Simulation summary

- Sr2Cd6In (Cmcm): r²SCAN mass per unit volume 6.89 g/cm^3, energy relative to the most stable decomposition products 46 meV/atom, atomization energy per atom 1.68 eV per atom, density of states at the Fermi level 0.37 per eV per atom
- Cu2CdSnTe2Se2 (C2), temperature: 300: r²SCAN+rVV10 phonon thermal conductivity κph in the direction where it is highest, from the Boltzmann equation with r2SCAN at 300 K 4.16 W/(m K), mean κ_lat at 300 K with no phonon–isotope scattering (r2SCAN phonon BTE) 3.91 W/(m K), four-phonon scattering rate of heat-carrying phonons normalized to their total rate at 300 K (Boltzmann equation, r2SCAN functional) 18.4 %, r2SCAN BTE mean free path Λ50 at 50% thermal conductivity accumulation at 300 K 105.3 nm, lattice contribution to the thermal conductivity along a at 300 K (Boltzmann transport, r2SCAN functional) 3.68 W/(m K), κph(300 K) parallel to b from the Peierls–Boltzmann equation at the r²SCAN level 4.03 W/(m K)